Crystal  Space group  Case  Method  Remark  Result
tetragonal AlRu4Ti3  I4/mmm, no. 139  (100) face, 6.4 Å slab  PBEsol+DMFT  -  largest persistent d-electron local moment in the paramagnet 0.106 μB; maximum equal-time d-shell moment 1.563 μB; quasiparticle mass enhancement 1/Z 1.155
Ti4VPd3  P4/mmm  neutral Pd vacancy (site 2 of 2), 32-atom cell  PBEsol  doubtful  cell spin magnetic moment 0.295 μB; largest single-site spin moment (m_max) 0.171 μB
CoSeBr  C2/m  -  r2SCAN+rVV10  -  unit-cell edge length a 13.17 Å; b-axis length 3.434 Å; cell length c 6.151 Å; theoretical density 5.832 g/cm³; average nearest-neighbor distance ⟨dNN⟩ 2.371 Å; average distance d_avg from Br to the 3 nearest atoms 2.486 Å
Hf6N5  C2/m  (110) surface, 4.6 Å film  HSE06  -  average DOS within approximately ±0.2 eV of the Fermi level 0.391 states/eV per atom
monoclinic WTi4  P21/m, no. 11  -  EAM (force field)  -  incompressibility 138 GPa
tetragonal AlCuAg  I4mm, no. 107  (100) face, 6.3 Å slab  EAM (force field)  -  surface energy 1.27 J/m²
Sr2Y2O5  C2/m  -  PBEsol  -  isotropic shear modulus μ (Hill approximation) 52.62 GPa; Hill Young's modulus EH 137.2 GPa; highest zone-center phonon frequency of the computed cell 525.1 cm⁻¹; Poisson's ratio (Hill) 0.304; vL (polycrystal) 6.062 km/s; polycrystalline transverse sound velocity 3.218 km/s
Ag2TeS  Cmc21  (100) surface, 11.1 Å film  SG4  -  electron affinity 4.35 eV
tetragonal AuPd3Ca2As4  P-4m2, no. 115  neutral arsenic vacancy (site 2 of 3), 40 atoms/cell  LDA  -  average DOS within approximately ±0.4 eV of the Fermi level 0.432 states/eV per atom
triclinic CaBa2B2Se2S4  P-1, no. 2  -  PET-OMAD-S (machine-learned potential)  -  enthalpy of formation -1.32 eV per atom
hexagonal Cu3Co2Zr3  P-62m, no. 189  (10-10) face, 5.7 Å slab  HSE06  -  calculated band gap 0.00 eV
tetragonal VZr4CN4  I4mm, no. 107  -  SevenNet-l3i5 (machine-learned potential)  -  V/N 11.9 Å^3/atom
trigonal Hf3C2N  P-3m1, no. 164  (10-10) face, 11.2 Å slab  vdW-DF-cx  -  vacuum work function 4.04 eV
tetragonal BiNi2Sc5  I4/mcm, no. 140  neutral nickel vacancy, 32-atom simulation cell, with respect to the elemental phases  PET-OMat-S (machine-learned potential)  doubtful: it relaxed to a cell whose proportions differ from the given one's by over 8%  ΔEf 1.61 eV
hexagonal Co3Ta  P63/mmc, no. 194  (10-10) face, 8.8 Å slab  r2SCAN  -  vacuum work function 4.51 eV
rhombohedral ZnMg3Ca2  R-3m, no. 166  neutral interstitial oxygen, 24-atom simulation cell, with respect to the elemental phases  r2SCAN  doubtful  ΔEf -4.92 eV
orthorhombic BiNbTi2Zr4  Amm2, no. 38  -  PET-OMat-S (machine-learned potential)  -  enthalpy of formation -0.01 eV per atom
tetragonal AgPd6Pt  P4/mmm, no. 123  neutral palladium vacancy (next to 2 Ag, 8 Pd and 2 Pt), 32-atom simulation cell, with respect to the elemental phases  PBEsol  -  ΔEf 1.43 eV
Sc3Hf2ZrN6  C2/m  (010) surface, 14.3 Å film  PET-OMat-S (machine-learned potential)  -  surface energy 2.61 J/m²
cubic GaCrTa6  Pm-3, no. 200  -  AM05  doubtful: it includes the strain energy of another functional's geometry  enthalpy of formation -0.04 eV per atom
orthorhombic In6IrSr  Pmma, no. 51  neutral strontium-on-indium antisite (site 1 of 5), 32-atom simulation cell, with respect to the elemental phases  r2SCAN+SOC  doubtful: it includes the strain energy of another functional's geometry  ΔEf 0.78 eV
orthorhombic AlGa3P3Sb  Amm2, no. 38  -  DD-PBE0  -  calculated largest Eg near the Fermi energy 0.624 eV; calculated energy of the lowest unoccupied state relative to the highest occupied state 0.624 eV
orthorhombic Nb3N  Pnma, no. 62  (001) face, 8.1 Å slab  HISS+SOC  -  calculated band gap 0.00 eV
orthorhombic Sn4IrNi3La2  C222, no. 21  gallium replacing tin (site 2 of 3), substituted fraction x = 1/12  PBEsol  -  energy of substitution 0.10 eV